Ir(111), with a quarter layer of O in fcc hollows (2×2), C atom (in C2H3O; bonded to 3 H and C) of reacted acetic acid (split into C2H3O (on Ir and O) and OH (on Ir)), coverage 0.98 per nm² | RPBE ΔSCF on r²SCAN+rVV10 geometries (remark: not checked against measurements; other products may be lower) | C 1s binding energy shift with respect to C bound to 3 H and another C in gaseous AcOH (adsorbate-free surface's work function added): -1.29 eV
alpha-alumina, Fe(Al) defect, 1 × 10^20 defects per cm^3, each with charge +2 and 3 unpaired electrons, no scattering by free carriers, mean over crystal directions | HSE06 (partly with r²SCAN force constants) + T-matrix and Boltzmann transport (remark: the same calculation in r2SCAN missed its lab check on dopants that give free carriers; the defect's scattering is probably a little low; leaves out scattering by the defect's spin or reorientation) | lattice thermal conductivity at 300 K with a boundary scattering length of 20 nm: 11.1 W/(m K) | lattice thermal conductivity at 300 K with a boundary scattering length of 100 nm: 18.1 W/(m K) | lattice thermal conductivity at 300 K with a boundary scattering length of 1000 nm: 26.7 W/(m K)
amorphous ternary oxide containing gallium and zinc in a mole ratio of 1 to 5, Zn atom (bonded to 4 O; 3.97 Å from the defect) at an O vacancy holding one H (charge +1; as H on metal; the missing O was bonded to 1 Ga and 3 Zn; nearest metals Zn at 1.5 Å, Zn at 2.1 Å, Zn at 2.1 Å, Ga at 2.4 Å and Zn at 3.4 Å) | r²SCAN (remark: not checked against measurements; a learned potential made the glass; without the cell's charged background, about 0.2 eV higher per unit of positive charge; with the core hole its sign may differ) | initial-state chemical shift of the Zn 1s binding energy from its mean in the defect-free film: -0.12 eV | Zn 1s binding energy shift in the initial-state approximation, relative to the same atom without the defect: -0.01 eV
a Ga dangling bond (backed by three N) near the interface of SiO2 on the polar faces of GaN, 0.7 Å into the GaN from interface 1, the Ga face, (0001), of GaN against SiO2, total charge 0, reaction: among the atoms of Ga• + HCl, a step that breaks O-H and forms Ga-Cl | LC-ωPBE (remark: one path at one site in one model; an end point may not be fully relaxed; the end is hardly a minimum; the products have a lower arrangement; not checked against measurements) | energy change of the reaction (products minus reactants): 1.00 eV
amorphous In2O3, O atom (bonded to 4 In; 3.93 Å from the defect) at interstitial H (charge -1; as a hydroxyl; nearest metals In at 2.6 Å, In at 2.7 Å, In at 2.7 Å, In at 3.2 Å and In at 3.2 Å) | HSE06 on r²SCAN geometries (remark: such values missed their lab check; a learned potential made the glass; it may ionize in a larger cell; metals trap two of the electrons, and in HSE06 such forms are almost never as stable as charge +1; includes a lasting rearrangement of the glass) | C_Q(¹⁷O): 2.39 MHz
amorphous oxide with a metal composition of In:Ga:Zn = 3:1:1, O atom (bonded to 4 In; 2.66 Å from the defect) at an O vacancy holding one H (charge -1; as H on metal; the missing O was bonded to 3 In; nearest metals In at 1.8 Å, In at 1.9 Å, In at 2.1 Å, Ga at 3.5 Å and In at 3.7 Å) | LAK on r²SCAN geometries (remark: such values missed their lab check; a learned potential made the glass; it may ionize in a larger cell; metals trap two of the electrons, and in HSE06 such forms are almost never as stable as charge +1) | C_Q(¹⁷O): -3.34 MHz
hydroxylated monoclinic HfO2(-111) (2.3 terminal OH and 2.3 bridging OH per nm²) with adsorbed HfCl4, coverage 0.76 per nm², reacted: split into HfCl3 (on Hf and O) and Cl (on Hf), 1 Hf-Cl bond opened | HSE06-D3//r²SCAN+rVV10 (remark: not checked against measurements; other products may be lower) | reactive adsorption energy relative to the gas-phase molecule (negative = exothermic): -3.46 eV
Li adatom on freestanding monolayer 1T-PtSe2 | HSE (remark: such sites, shapes and spins missed their lab check) | height of the Li atom above the outermost atomic plane (q = 0): 1.27 angstrom | Bader charge on Li (q = 0): 0.89 e | net spin magnetic moment (q = -1): 0.0 μ_B | nearest-neighbour Li–Se distance in charge state -1: 2.44 angstrom | height of the Li atom above the outermost atomic plane (q = -1): 1.05 angstrom | Bader charge on Li (q = -1): 0.88 e
bare W(110), reaction Ru(tmm)(CO)3 → C7H5O3Ru* + H* (by C-H scission; Ru(tmm)(CO)3 = tricarbonyl(trimethylenemethane)ruthenium) at a full inhibitor layer of trimethoxy(propyl)silane (bound by Si(nPr)(OMe)3 → SiC5H13O2* + CH2O* + ½ H2; 2.0 per nm²), 1.48 nm² cell, gas at 10 Pa | transition-state theory on optB88-vdW//r²SCAN+rVV10 (remark: not checked against measurements; an unconfirmed saddle; the inhibitors move aside, over an unknown barrier; with estimated vibrations) | Arrhenius activation energy E_a with the adsorbed state as initial state, T = 250 °C: 1.70 eV | common logarithm of the forward reaction rate coefficient (per second, from the adsorbed state) at 250 °C: -6.1 | log10 of the back-reaction rate constant in s⁻¹ at 250 °C: 4.3 | log10 γ (γ = reaction probability per collision) at 250 °C: -16.5
amorphous ternary oxide containing indium and zinc in a mole ratio of 1 to 5, hydroxyl's H at interstitial H (charge -1; with two electrons trapped on metals) | HSE06 on r²SCAN geometries (remark: such values missed their lab check, which had only other elements; a learned potential made the glass; most sites may ionize in a larger cell; some sites include a lasting rearrangement of the glass; most sites are probably less stable than at charge +1) | avg. absolute ²H QCC (C_Q, 8 sites): 0.223 MHz | ²H quadrupole coupling e²qQ/h (C_Q), smallest magnitude among 8 sites: 0.145 MHz | max abs(C_Q) for ²H over 8 sites: 0.302 MHz | 1σ spread in the magnitude of C_Q(²H) across 8 sites: 0.061 MHz | ²H C_Q magnitude (mean of the 3 sites on O bonded to 1 In and 2 Zn): 0.231 MHz | size of the quadrupole coupling C_Q of ²H (mean over the 3 sites where its O is bonded to 3 Zn): 0.196 MHz
adsorbate-free anatase TiO2(101), ordered monolayer of the amine C6H7N (R-NH2 → RNH2*, R = phenyl), 5.17 molecules/nm², 2 per cell | optB88-vdW on rev-vdW-DF2 geometries (remark: this kind of calculation missed its lab check; such changes were mostly too negative) | vacuum level shift ΔE_vac on coating, excluding band bending: -2.35 eV
C_N at the 180° (10-10) domain wall in wurtzite AlN, IDB* in the zigzag orientation, +4% equibiaxial strain transverse to the polarization, -1 charge state, 94 Å² of boundary per defect | r²SCAN+rVV10 (remark: not checked against measurements; uncorrected for its images' field, which can attract the wall) | E_b to the domain wall (positive if attractive): 0.049 eV | absolute energy difference between the two domains: 0.000 eV
reaction Ru(cymene)(chd)* + O* → Ru(cyclo[C(CH(CH3)2)CHCHC(CH2)CHCH])(chd)* + OH* on Ru(0001), chd: 1,3-cyclohexadiene, cymene: p-cymene | rev-vdW-DF2 (remark: this method puts whole depositions too far uphill) | Δ_rE for separately adsorbed species: -2.09 eV
zinc-blende indium arsenide, I(As) defect | r²SCAN+rVV10 | Bader charge of the I atom in charge state +2: -0.47 e
CHCHCHCHCHCH* + O* → CHCHCHCHCHC* + OH* step on the (111) surface of Rh | harmonic transition-state theory on r²SCAN+rVV10//rev-vdW-DF2 (remark: the same calculation in rev-vdW-DF2 missed its lab check on barriers; the slab's lower magnetic state isn't used) | log10 of the forward rate constant in s⁻¹ at 200 °C, per site at unit coverages: -0.5 | log10 of the forward rate constant in s⁻¹ at 300 °C, per site at unit coverages: 2.0 | log10 of the forward rate constant in s⁻¹ at 400 °C, per site at unit coverages: 3.7 | log10 of the reverse rate coefficient in s⁻¹ per surface site at 300 °C, for unit coverages of the reacting species: 1.1
MoO2(CH3)Br/Mo(111) adsorption system | r²SCAN+rVV10//rev-vdW-DF2 (remark: the same calculation in rev-vdW-DF2 missed its lab check) | E_f [Mo(s)/HBr(g)/CH4(g)/H2O(g)/H2(g) references]: -5.37 eV
the aqueous cleavage of the Si-O bond of Si(CH3)2-O in the ring Si(CH3)2O(SiH2O)2 (a cluster model of a low-k organosilicate) by water (helped by H3PO4), 3 further explicit waters, etchant at 1 mol/L, direct path with no adduct | ωB97M-V/C-PCM//B3LYP-D4 (remark: this method missed its lab check) | free energy of the pre-reaction complex with respect to the isolated reactants at 25 °C: 31.6 kJ mol⁻¹ | free-energy barrier from the separated reactants for forming one Si–O bond and cleaving another Si–O bond with 2 hydrogen transfers at 25 °C: 99.1 kJ mol⁻¹ | relative Gibbs energy of the post-reaction complex (25 °C, separated reactants as zero): 25.1 kJ mol⁻¹
gas-phase reaction [Sb(OH)3]2 → 2 Sb(OH)3 | ωB97M(2)//PBE0-D3(BJ) (remark: not checked against measurements) | reaction enthalpy for dissociation at 298 K: 67.7 kJ mol⁻¹
P21/c Hf0.25Zr0.75O2 with 3.12% of the cations replaced by Ge, zero external stress, random alloy modelled by one Zr24Hf7GeO64 SQS | r²SCAN (remark: not checked against measurements) | ε_∞ (mean): 4.77
CH2CC(ads) → CH2(ads) + C2(ads) on Cu(111) | r²SCAN+rVV10//rev-vdW-DF2 (remark: not checked against measurements) | Δ_rE for separately adsorbed species: 1.23 eV
a parallel bilayer of PtSe2 on GaSe in AbbA AbC stacking, sites lettered from the bottom, anions in capitals, strained to a common lattice | optB86b-vdW (remark: not checked against measurements; sensitive to the choice of valence shells) | energy difference from the AbbA BcA-stacked bilayer: 85.21 meV per unit cell | interlayer separation measured between the facing planes of atoms: 3.779 angstrom
the gas-phase dissociative electron attachment e⁻ + Si(CF3)4 → Si(CF3)3⁻ + CF3 | B2GP-PLYP-D3(BJ)//ωB97X-D3(BJ) (remark: not checked against measurements) | thermochemical threshold E_th(0 K): -0.10 eV
wurtzite GaN with Lu on 8.33% of the cation sites, (0001) film at -3% biaxial strain, one quasi-random Ga44Lu4N48 cell, lowest unconstrained path found for polarization reversal in 48 formula units | GGA-PBEsol (remark: not checked against measurements) | energy barrier for polarization reversal: 110.4 meV per formula unit
monoclinic (P21/c) Hf0.5Zr0.5O2 with Ba on 3.12% of the cation sites and compensating vacancies on 1.56% of the O sites, stress-free, one quasi-random Zr16Hf15BaO63 cell | r²SCAN+rVV10 | orientationally averaged static dielectric constant, clamped cell: 18.9 | minimum principal value of the static relative permittivity tensor at fixed strain: 15.6 | middle principal static relative permittivity at fixed strain: 20.1 | largest eigenvalue of the static dielectric tensor at fixed strain: 20.9